Computed values

1. LuYO₃ (#156), under uniaxial strain of +0.5% in the [112̄0] direction: DFT (PBEsol) (remark: doubtful) longest Lu bond length in the first coordination shell 2.214 Å